Calculated properties

compound  space group  case  functional  remark  relaxation volume (charge -1, Fermi level at the valence band top) [Å³]  relaxation volume (charge -1, Fermi level at the conduction band bottom) [Å³]
HfZrO4  Pc, no. 7  tungsten–lanthanum defect pair (W_Hf–La_Hf), ordered alloy, lowest-energy configuration for each charge state  r2SCAN meta-GGA  not checked against measurements  12.6  10.5